Calculated properties

1. cubic strontium fluoride (110)/orthorhombic molybdenum trioxide (100) heterostructure, coincidence cell 2: r2SCAN+rVV10 with HSE06 band edges valence offset (film less substrate) 1.11 eV, conduction offset (film less substrate) 6.98 eV
2. pyrochlore lanthanum stannate (100)/hexagonal gallium nitride (11-20) heterostructure: r2SCAN+rVV10 with HSE06 band edges valence offset (film less substrate) -0.998 eV, conduction offset (film less substrate) 0.243 eV
3. trigonal magnesium chloride (0001)/orthorhombic zirconium(IV) nitride (100) heterostructure: r2SCAN+rVV10 with HSE06 band edges valence offset (film less substrate) -4.26 eV, conduction offset (film less substrate) 0.786 eV
4. orthorhombic indium vanadate (010)/titanium dioxide (110) [P4_2/mnm] heterostructure: r2SCAN+rVV10 with HSE06 band edges valence offset (film less substrate) -2.47 eV, conduction offset (film less substrate) -1.20 eV
5. cubic barium zirconate (110)/zinc-blende zinc telluride (110) heterostructure: r2SCAN+rVV10 with HSE06 band edges valence offset (film less substrate) -3.23 eV, conduction offset (film less substrate) -0.583 eV
6. tetragonal strontium tungstate (001)/chalcopyrite CaGeN2(001) heterostructure: r2SCAN+rVV10 with HSE06 band edges valence offset (film less substrate) -3.07 eV, conduction offset (film less substrate) -1.13 eV
7. cubic rubidium bromide (100)/cubic calcium oxide (100) heterostructure: r2SCAN+rVV10 with HSE06 band edges valence offset (film less substrate) -1.74 eV, conduction offset (film less substrate) -1.69 eV
8. rock-salt potassium fluoride (100)/trigonal magnesium chloride (0001) heterostructure: r2SCAN+rVV10 with HSE06 band edges valence offset (film less substrate) 1.23 eV, conduction offset (film less substrate) 2.63 eV
9. trigonal magnesium chloride (0001)/orthorhombic molybdenum trioxide (100) heterostructure: r2SCAN+rVV10 with HSE06 band edges valence offset (film less substrate) 0.601 eV, conduction offset (film less substrate) 4.40 eV
10. cubic cadmium fluoride (110)/tetragonal copper gallium sulfide (101) heterostructure, coincidence cell 2: r2SCAN+rVV10 with HSE06 band edges valence offset (film less substrate) -3.98 eV, conduction offset (film less substrate) -0.938 eV
11. Fm-3m BaF2(110) on I-42d CuAlTe2(110): r2SCAN+rVV10 with HSE06 band edges valence offset (film less substrate) -5.17 eV, conduction offset (film less substrate) 1.56 eV
12. tetragonal lanthanum oxybromide (001)/cubic Mg3NF3(100) heterostructure: r2SCAN+rVV10 with HSE06 band edges valence offset (film less substrate) -2.91 eV, conduction offset (film less substrate) -3.36 eV